[PBEsol] CuNi₂Sn (space group I4/mmm, tetragonal): direction-averaged ρλ = 7.678 10⁻¹⁶ Ω m², c-axis resistivity–mean free path product = 6.351 10⁻¹⁶ Ω m², Hill-averaged Poisson ratio = 0.361, longitudinal wave speed c_L in a polycrystal = 5.011 km/s, transverse elastic wave velocity in the polycrystal = 2.334 km/s, elastic-constant Debye temperature T_D = 334.6 K
[PBEsol] AuMgPtSc (space group P4mm, tetragonal): direction-averaged ρλ = 9.608 10⁻¹⁶ Ω m², ab-plane ρ × λ = 10.45 10⁻¹⁶ Ω m², c-axis resistivity–mean free path product = 8.282 10⁻¹⁶ Ω m², Hill-averaged Poisson ratio = 0.345, longitudinal wave speed c_L in a polycrystal = 3.865 km/s, transverse elastic wave velocity in the polycrystal = 1.881 km/s
[PBEsol] IrPtW₂ (space group I4/mmm, tetragonal): direction-averaged ρλ = 8.650 10⁻¹⁶ Ω m², ab-plane ρ × λ = 7.469 10⁻¹⁶ Ω m², c-axis resistivity–mean free path product = 12.65 10⁻¹⁶ Ω m², Hill-averaged Poisson ratio = 0.263, longitudinal wave speed c_L in a polycrystal = 5.370 km/s, transverse elastic wave velocity in the polycrystal = 3.047 km/s
[PBEsol] AuP₂Si (space group P4̄m2, tetragonal): direction-averaged ρλ = 20.42 10⁻¹⁶ Ω m², ab-plane ρ × λ = 17.45 10⁻¹⁶ Ω m², c-axis resistivity–mean free path product = 30.93 10⁻¹⁶ Ω m², Hill-averaged Poisson ratio = 0.345, longitudinal wave speed c_L in a polycrystal = 4.934 km/s, transverse elastic wave velocity in the polycrystal = 2.402 km/s
[r2SCAN] BaPdTe₂ (space group I4̄m2, tetragonal): direction-averaged ρλ = 30.55 10⁻¹⁶ Ω m², ab-plane ρ × λ = 27.80 10⁻¹⁶ Ω m², c-axis resistivity–mean free path product = 38.06 10⁻¹⁶ Ω m², Hill-averaged Poisson ratio = 0.321, longitudinal wave speed c_L in a polycrystal = 3.438 km/s, transverse elastic wave velocity in the polycrystal = 1.764 km/s
[PBEsol] Hf₂RuZr (space group P4mm, tetragonal): direction-averaged ρλ = 9.643 10⁻¹⁶ Ω m², ab-plane ρ × λ = 8.482 10⁻¹⁶ Ω m², c-axis resistivity–mean free path product = 13.28 10⁻¹⁶ Ω m², Hill-averaged Poisson ratio = 0.292, longitudinal wave speed c_L in a polycrystal = 4.362 km/s, transverse elastic wave velocity in the polycrystal = 2.362 km/s
[PBEsol] PdS₂Ti (space group P6̄m2, hexagonal): direction-averaged ρλ = 13.77 10⁻¹⁶ Ω m², ab-plane ρ × λ = 16.59 10⁻¹⁶ Ω m², c-axis resistivity–mean free path product = 10.28 10⁻¹⁶ Ω m², Hill-averaged Poisson ratio = 0.343, longitudinal wave speed c_L in a polycrystal = 5.336 km/s, transverse elastic wave velocity in the polycrystal = 2.606 km/s
[PBEsol] Hf2ZrCu (space group P4/mmm): direction-averaged ρλ = 15.43 10⁻¹⁶ Ω m², ab-plane ρ × λ = 12.90 10⁻¹⁶ Ω m², c-axis resistivity–mean free path product = 25.34 10⁻¹⁶ Ω m², Hill-averaged Poisson ratio = 0.312, longitudinal wave speed c_L in a polycrystal = 4.111 km/s, transverse elastic wave velocity in the polycrystal = 2.147 km/s
[PBEsol] NbPdS₂ (space group P6̄m2, hexagonal): direction-averaged ρλ = 18.78 10⁻¹⁶ Ω m², ab-plane ρ × λ = 16.95 10⁻¹⁶ Ω m², c-axis resistivity–mean free path product = 23.95 10⁻¹⁶ Ω m², Hill-averaged Poisson ratio = 0.321, longitudinal wave speed c_L in a polycrystal = 5.514 km/s, transverse elastic wave velocity in the polycrystal = 2.829 km/s
[PBEsol] As₂HfLa (space group R3̄m, rhombohedral): direction-averaged ρλ = 16.83 10⁻¹⁶ Ω m², ab-plane ρ × λ = 16.25 10⁻¹⁶ Ω m², c-axis resistivity–mean free path product = 18.14 10⁻¹⁶ Ω m², Hill-averaged Poisson ratio = 0.264, longitudinal wave speed c_L in a polycrystal = 4.566 km/s, transverse elastic wave velocity in the polycrystal = 2.586 km/s
[PBEsol] Sc2SbSe (space group R3m): direction-averaged ρλ = 18.80 10⁻¹⁶ Ω m², ab-plane ρ × λ = 14.74 10⁻¹⁶ Ω m², c-axis resistivity–mean free path product = 41.83 10⁻¹⁶ Ω m², Hill-averaged Poisson ratio = 0.273, longitudinal wave speed c_L in a polycrystal = 4.923 km/s, transverse elastic wave velocity in the polycrystal = 2.752 km/s
[PBEsol] TiWAl (space group I4mm): direction-averaged ρλ = 11.32 10⁻¹⁶ Ω m², ab-plane ρ × λ = 8.972 10⁻¹⁶ Ω m², c-axis resistivity–mean free path product = 23.70 10⁻¹⁶ Ω m², Hill-averaged Poisson ratio = 0.395
[PBEsol] AlRh₂Ta (space group I4/mmm, tetragonal): direction-averaged ρλ = 18.08 10⁻¹⁶ Ω m², ab-plane ρ × λ = 23.13 10⁻¹⁶ Ω m², c-axis resistivity–mean free path product = 12.58 10⁻¹⁶ Ω m², Hill-averaged Poisson ratio = 0.346, longitudinal wave speed c_L in a polycrystal = 5.439 km/s, transverse elastic wave velocity in the polycrystal = 2.640 km/s
[PBEsol] COTi₂ (space group R3m, rhombohedral): direction-averaged ρλ = 30.96 10⁻¹⁶ Ω m², ab-plane ρ × λ = 25.87 10⁻¹⁶ Ω m², c-axis resistivity–mean free path product = 51.04 10⁻¹⁶ Ω m², Hill-averaged Poisson ratio = 0.240, longitudinal wave speed c_L in a polycrystal = 9.210 km/s, transverse elastic wave velocity in the polycrystal = 5.388 km/s
[PBEsol] GaIr₂Ta (space group P4/mmm, tetragonal): direction-averaged ρλ = 9.347 10⁻¹⁶ Ω m², ab-plane ρ × λ = 8.698 10⁻¹⁶ Ω m², c-axis resistivity–mean free path product = 10.99 10⁻¹⁶ Ω m², Hill-averaged Poisson ratio = 0.302, longitudinal wave speed c_L in a polycrystal = 4.937 km/s, transverse elastic wave velocity in the polycrystal = 2.630 km/s
[PBEsol] CaScSe2 (space group R-3m): direction-averaged ρλ = 16.71 10⁻¹⁶ Ω m², ab-plane ρ × λ = 14.51 10⁻¹⁶ Ω m², c-axis resistivity–mean free path product = 23.95 10⁻¹⁶ Ω m², Hill-averaged Poisson ratio = 0.236, longitudinal wave speed c_L in a polycrystal = 5.300 km/s, transverse elastic wave velocity in the polycrystal = 3.117 km/s
[PBEsol] CdNZr₂ (space group R3̄m, rhombohedral): direction-averaged ρλ = 15.18 10⁻¹⁶ Ω m², ab-plane ρ × λ = 13.63 10⁻¹⁶ Ω m², c-axis resistivity–mean free path product = 19.66 10⁻¹⁶ Ω m², Hill-averaged Poisson ratio = 0.279, longitudinal wave speed c_L in a polycrystal = 5.394 km/s, transverse elastic wave velocity in the polycrystal = 2.986 km/s
[PBEsol] MgRh2Si (space group P4/mmm): direction-averaged ρλ = 13.72 10⁻¹⁶ Ω m², ab-plane ρ × λ = 18.07 10⁻¹⁶ Ω m², c-axis resistivity–mean free path product = 9.257 10⁻¹⁶ Ω m², Hill-averaged Poisson ratio = 0.305, longitudinal wave speed c_L in a polycrystal = 5.670 km/s, transverse elastic wave velocity in the polycrystal = 3.002 km/s
[PBEsol] AgAlAu₂ (space group P4/mmm, tetragonal): direction-averaged ρλ = 9.914 10⁻¹⁶ Ω m², ab-plane ρ × λ = 9.243 10⁻¹⁶ Ω m², c-axis resistivity–mean free path product = 11.60 10⁻¹⁶ Ω m², Hill-averaged Poisson ratio = 0.402
[PBEsol] Ag₂V (space group P6/mmm, hexagonal) (remark: not the ground state; doubtful): direction-averaged ρλ = 18.64 10⁻¹⁶ Ω m², ab-plane ρ × λ = 35.13 10⁻¹⁶ Ω m², c-axis resistivity–mean free path product = 9.611 10⁻¹⁶ Ω m², Hill-averaged Poisson ratio = 0.344, longitudinal wave speed c_L in a polycrystal = 4.823 km/s, transverse elastic wave velocity in the polycrystal = 2.351 km/s
[PBEsol] Lu2SbTe (space group R3m): direction-averaged ρλ = 21.58 10⁻¹⁶ Ω m², ab-plane ρ × λ = 17.04 10⁻¹⁶ Ω m², c-axis resistivity–mean free path product = 46.22 10⁻¹⁶ Ω m², Hill-averaged Poisson ratio = 0.269, longitudinal wave speed c_L in a polycrystal = 3.560 km/s, transverse elastic wave velocity in the polycrystal = 2.001 km/s
[PBEsol] MoPdTa₂ (space group P4/mmm, tetragonal): direction-averaged ρλ = 8.497 10⁻¹⁶ Ω m², ab-plane ρ × λ = 9.140 10⁻¹⁶ Ω m², c-axis resistivity–mean free path product = 7.449 10⁻¹⁶ Ω m², Hill-averaged Poisson ratio = 0.352, longitudinal wave speed c_L in a polycrystal = 4.803 km/s, transverse elastic wave velocity in the polycrystal = 2.293 km/s
[PBEsol] PtRu₂Ti (space group P4/mmm, tetragonal): direction-averaged ρλ = 5.896 10⁻¹⁶ Ω m², ab-plane ρ × λ = 5.697 10⁻¹⁶ Ω m², c-axis resistivity–mean free path product = 6.341 10⁻¹⁶ Ω m², Hill-averaged Poisson ratio = 0.277, longitudinal wave speed c_L in a polycrystal = 5.987 km/s, transverse elastic wave velocity in the polycrystal = 3.326 km/s
[PBEsol] Ga₂MgTi (space group P4/mmm, tetragonal): direction-averaged ρλ = 14.85 10⁻¹⁶ Ω m², ab-plane ρ × λ = 15.36 10⁻¹⁶ Ω m², c-axis resistivity–mean free path product = 13.94 10⁻¹⁶ Ω m², Hill-averaged Poisson ratio = 0.212, longitudinal wave speed c_L in a polycrystal = 5.734 km/s, transverse elastic wave velocity in the polycrystal = 3.468 km/s
[r2SCAN] Ga₂GeMg (space group P4/mmm, tetragonal) (remark: doubtful: it relaxed to a cell whose proportions differ from the given one's by over 8%): direction-averaged ρλ = 6.856 10⁻¹⁶ Ω m², ab-plane ρ × λ = 7.835 10⁻¹⁶ Ω m², c-axis resistivity–mean free path product = 5.486 10⁻¹⁶ Ω m², Hill-averaged Poisson ratio = 0.404, longitudinal wave speed c_L in a polycrystal = 3.768 km/s, transverse elastic wave velocity in the polycrystal = 1.511 km/s
[PBEsol] CMgTi₂ (space group R3m, rhombohedral): direction-averaged ρλ = 15.19 10⁻¹⁶ Ω m², ab-plane ρ × λ = 12.97 10⁻¹⁶ Ω m², c-axis resistivity–mean free path product = 23.06 10⁻¹⁶ Ω m², Hill-averaged Poisson ratio = 0.343
[PBEsol] LaN₂W (space group P4/mmm, tetragonal): direction-averaged ρλ = 11.33 10⁻¹⁶ Ω m², ab-plane ρ × λ = 8.996 10⁻¹⁶ Ω m², c-axis resistivity–mean free path product = 23.52 10⁻¹⁶ Ω m², Hill-averaged Poisson ratio = 0.244, longitudinal wave speed c_L in a polycrystal = 5.975 km/s, transverse elastic wave velocity in the polycrystal = 3.477 km/s
[N12] NbIrCo2 (space group P4/mmm): direction-averaged ρλ = 9.544 10⁻¹⁶ Ω m², ab-plane ρ × λ = 10.13 10⁻¹⁶ Ω m², c-axis resistivity–mean free path product = 8.551 10⁻¹⁶ Ω m², Hill-averaged Poisson ratio = 0.278, longitudinal wave speed c_L in a polycrystal = 5.956 km/s, transverse elastic wave velocity in the polycrystal = 3.302 km/s
[PBEsol] Hf2AlN (space group R-3m): direction-averaged ρλ = 16.17 10⁻¹⁶ Ω m², ab-plane ρ × λ = 16.50 10⁻¹⁶ Ω m², c-axis resistivity–mean free path product = 15.56 10⁻¹⁶ Ω m², Hill-averaged Poisson ratio = 0.250, longitudinal wave speed c_L in a polycrystal = 5.158 km/s, transverse elastic wave velocity in the polycrystal = 2.978 km/s
[PBEsol] Ag₂AuZn (space group I4/mmm, tetragonal): direction-averaged ρλ = 8.822 10⁻¹⁶ Ω m², ab-plane ρ × λ = 9.106 10⁻¹⁶ Ω m², c-axis resistivity–mean free path product = 8.303 10⁻¹⁶ Ω m², Hill-averaged Poisson ratio = 0.421
[PBEsol] BaPdZn2 (space group R-3m): direction-averaged ρλ = 14.20 10⁻¹⁶ Ω m², ab-plane ρ × λ = 11.35 10⁻¹⁶ Ω m², c-axis resistivity–mean free path product = 28.54 10⁻¹⁶ Ω m², Hill-averaged Poisson ratio = 0.362, longitudinal wave speed c_L in a polycrystal = 3.381 km/s, transverse elastic wave velocity in the polycrystal = 1.571 km/s
[PBEsol] HfTi₂Zn (space group I4/mmm, tetragonal): direction-averaged ρλ = 23.99 10⁻¹⁶ Ω m², ab-plane ρ × λ = 22.18 10⁻¹⁶ Ω m², c-axis resistivity–mean free path product = 28.66 10⁻¹⁶ Ω m², Hill-averaged Poisson ratio = 0.307, longitudinal wave speed c_L in a polycrystal = 4.679 km/s, transverse elastic wave velocity in the polycrystal = 2.471 km/s